{"compound": "Ti3MoCo2Si3", "space_group": "Amm2", "system": "+1% (001) biaxial strain", "method": "HSEsol+SOC", "density of states within about 0.2 eV of the Fermi energy [states/eV per atom]": 0.379}
{"compound": "Ca2TiO4", "space_group": "I4/mmm", "method": "DFT-LDA", "remark": "doubtful: it includes the strain energy of another functional's geometry", "ΔE_f [eV/atom]": -3.4}
{"compound": "TiZrSnS6", "space_group": "R3", "method": "HSE06 hybrid DFT", "calculated E_g [eV]": 1.1}
{"compound": "W4C3", "space_group": "R-3m", "method": "HSE12+SOC", "mean atomic volume [Å3/atom]": 11}
{"compound": "Zr3PdNiCuAl3", "space_group": "P-6", "system": "-0.75% (11-20) biaxial strain", "method": "r2SCAN meta-GGA", "unit-cell edge length a [Å]": 6.628, "unit cell dimension c [Å]": 3.884, "mass density [g/cm³]": 6.507, "avg. NN distance r_NN [Å]": 2.591, "distance from zirconium to the closest atom in its first coordination shell [Å]": 2.702, "longest Zr bond length in the first coordination shell [Å]": 3.095}
{"compound": "Cs2TiWN4", "space_group": "I-4", "method": "r²SCAN+SOC", "calculated E_g [eV]": 1.8}
{"compound": "titanite-type CaGe2O5", "space_group": "C2/c", "system": "+2.4% (100) biaxial strain", "method": "DFT-LDA", "calculated E_g [eV]": 2.2}
{"compound": "Ca2Co3Zn", "space_group": "R-3m", "method": "r2SCAN meta-GGA", "calculated E_g [eV]": 0.0}
{"compound": "Hg5PbS3Se3", "space_group": "P3m1", "method": "DFT (PBEsol)", "ΔE_f [eV/atom]": -0.2}
{"compound": "NpOs2Si2", "space_group": "I4/mmm", "method": "HSE06 hybrid DFT", "density of states within about 0.2 eV of the Fermi energy [states/eV per atom]": 0.355, "DOS spin polarization near E_F [%]": 4.74, "largest atomic spin magnetic moment [μB]": 3.679}
{"compound": "LiVPO", "space_group": "Pmma", "method": "PET-OMat-S (machine-learned potential)", "remark": "doubtful: it relaxed to a cell whose proportions differ from the given one's by over 8%", "G_Hill [GPa]": 23.77, "E_VRH [GPa]": 63.59, "maximum zone-centre vibrational frequency of the computational cell [cm⁻¹]": 595.7, "Voigt-Reuss-Hill Poisson ratio ν_VRH": 0.337, "longitudinal wave speed c_L in a polycrystal [km s⁻¹]": 5.627, "transverse elastic wave velocity in the polycrystal [km s⁻¹]": 2.788}
{"compound": "CoPSe4", "space_group": "C2/m", "method": "r²SCAN+rVV10", "ΔE_f [eV/atom]": -0.2}
{"compound": "PbZnS2", "space_group": "P3m1", "method": "r2SCAN meta-GGA", "conduction-band effective mass [m_0]": 0.46}
{"compound": "NbLi7", "space_group": "Fm-3m", "method": "HISS", "calculated E_g [eV]": 0.0}
{"compound": "TiNbMo6", "space_group": "P4/mmm", "system": "+3% shear strain between [110] and [001]", "method": "MACE-MPA-0 (machine-learned potential)", "E(ε) − E(0) [meV/atom]": 3.067, "shear stress τ [GPa]": 2.061}
{"compound": "Ti2BN", "space_group": "Cmcm", "method": "AM05", "calculated E_g [eV]": 0.0}
{"compound": "Y2Ni3SnGe4", "space_group": "P-4m2", "method": "r2SCAN meta-GGA", "ΔE_f [eV/atom]": -0.6}
{"compound": "Fe2Ni7", "space_group": "P-62m", "method": "optPBE-vdW", "calculated E_g [eV]": 0.0}
{"compound": "Al2Ga6P2Sb5As", "space_group": "Cm", "method": "r2SCAN meta-GGA", "⟨d_NN⟩ (Ga site, 4-fold coordination) [Å]": 2.557}
{"compound": "CsZnCoH6", "space_group": "P312", "method": "DFT (PBEsol)", "calculated E_g (direct) [eV]": 1.700}
{"compound": "Nb10Pb7", "space_group": "P-31m", "method": "r2SCAN meta-GGA", "mean atomic volume [Å3/atom]": 21}
{"compound": "Ti5Nb", "space_group": "Amm2", "system": "uniaxial strain ∥ [001]: -3%", "method": "DFT (PBEsol)", "mean atomic volume [Å3/atom]": 17}
{"compound": "FeCo3Pt", "space_group": "P21/m", "method": "HSE06 hybrid DFT", "remark": "doubtful: it includes the strain energy of another functional's geometry", "ΔE_f [eV/atom]": -0.2}
{"compound": "Hf2VSi2", "space_group": "P4/mbm", "method": "SCAN", "mean atomic volume [Å3/atom]": 16}